DFT results

RPBE//rev-vdW-DF2 predicts that the reaction Al(CH3)F2* → AlF2* + CH3* on Mo(110) (remark: no saddle, as the path falls straight to the products) has an Ea along the proposed path (from the adsorbed reactant) of 0.29 eV and a highest energy on the proposed pathway, relative to the vapour-phase reactant of -0.79 eV.